| Formula | Symmetry | Method | Remark | Electron band mass [mₑ] |
|---|---|---|---|---|
| Cs2HgNa2Sb2 | R-3m, No. 166 | DFT-LDA | - | 0.26 |
| NiC2N2Se2 | C2/m | mBJ | doubtful | 1.78 |
| RbZn2BO3Cl2 | R32 | LMBJ | - | 0.68 |
| AuAlSe2 | P2/c | r2SCAN meta-GGA | - | 0.23 |
| AlIn4P5 | R3m, No. 160 | BLYP+D3(BJ) | - | 0.08 |
| CaC4Se4 | I41/amd | DFT (PBEsol) | doubtful | 0.56 |
| Al4As3P | Pm, No. 6 | PBEsol+D3 | doubtful | 0.29 |
| BiNaO6Sc2 | R3, No. 146 | r2SCAN meta-GGA | - | 0.73 |
| Au4Cs2KRbSe4 | Imm2, No. 44 | DFT (PBEsol) | - | 0.37 |
| Ba2BiO6Sc | R-3, No. 148 | DFT (PBEsol) | - | 0.54 |
| In4MgO8Zn | R3m, No. 160 | DFT (PBEsol) | - | 0.19 |
| AsCsLi4PRb | Pmm2, No. 25 | r2SCAN meta-GGA | - | 0.29 |